DFT results

HSE06 predicts that Ba$_{Ga}$ in β-Ga$_{2}$O$_{3}$ (Wyckoff letter i, multiplicity 4, bonded to 4 O, mean bond length 1.85 Å) (remark: this charge state isn't settled) has a d$_{NN}$(Ba–O) at q = +3 of 2.46 Å and a Ba off-site displacement, q = +3 of 1.19 Å. DD-RSH-CAM predicts that Ba$_{Ta}$ in B-Ta$_{2}$O$_{5}$ (remark: this charge state isn't settled) has a d$_{NN}$(Ba–O) at q = +1 of 2.46 Å, a Ba off-site displacement, q = +1 of 0.97 Å, a d$_{NN}$(Ba–O) at q = 0 of 2.41 Å, a Ba off-site displacement, q = 0 of 0.97 Å, a d$_{NN}$(Ba–O) at q = -3 of 2.37 Å and a Ba off-site displacement, q = -3 of 0.52 Å. DD-RSH-CAM gives Ba$_{Zr}$ in m-ZrO$_{2}$ a d$_{NN}$(Ba–O) at q = -1 of 2.37 Å, a Ba off-site displacement, q = -1 of 0.44 Å, a d$_{NN}$(Ba–O) at q = -2 of 2.34 Å and a Ba off-site displacement, q = -2 of 0.23 Å. DD-RSH-CAM predicts that Ba$_{In}$ in ZnInGaO$_{4}$ (space group R3m) has a d$_{NN}$(Ba–O) at q = +1 of 2.39 Å, a Ba off-site displacement, q = +1 of 0.76 Å, a d$_{NN}$(Ba–O) at q = 0 of 2.46 Å, a Ba off-site displacement, q = 0 of 0.33 Å, a d$_{NN}$(Ba–O) at q = -1 of 2.47 Å and a Ba off-site displacement, q = -1 of 0.33 Å. DD-RSH-CAM predicts that Ba$_{Pb}$ in antiferroelectric PbZrO$_{3}$ (Wyckoff position 4h, coordinated by 8 O at 2.73 Å on average) (remark: this charge state isn't settled) has a d$_{NN}$(Ba–O) at q = +2 of 2.53 Å, a Ba off-site displacement, q = +2 of 0.45 Å, a d$_{NN}$(Ba–O) at q = 0 of 2.66 Å and a Ba off-site displacement, q = 0 of 0.35 Å. HSE06 predicts that Ba on Si's site in Si2ON2 (space group Cmc21) (remark: this charge state isn't settled) has a d$_{NN}$(Ba–O) at q = 0 of 2.26 Å, a Ba off-site displacement, q = 0 of 2.39 Å, a d$_{NN}$(Ba–O) at q = -1 of 2.30 Å, a Ba off-site displacement, q = -1 of 2.19 Å, a d$_{NN}$(Ba–O) at q = -2 of 2.31 Å and a Ba off-site displacement, q = -2 of 1.46 Å. DD-RSH-CAM predicts that Ba$_{In}$ in bixbyite In$_{2}$O$_{3}$ (at the 8a Wyckoff position with 6 O nearest neighbours, average distance 2.18 Å) has a d$_{NN}$(Ba–O) at q = -1 of 2.51 Å and a Ba off-site displacement, q = -1 of 0.24 Å.